{"compound": "Cu segregated at the Σ3 (112)[1-10] symmetric tilt grain boundary in fcc Ir", "system": "solute swapped for an Ir atom 0.5 Å from the plane of the boundary, one per 0.72 nm² of boundary area", "method": "DFT-r2SCAN", "remark": "this method missed its lab check", "energy change on moving the solute from a substitutional site in bulk Ir to the segregation site [eV]": -0.05}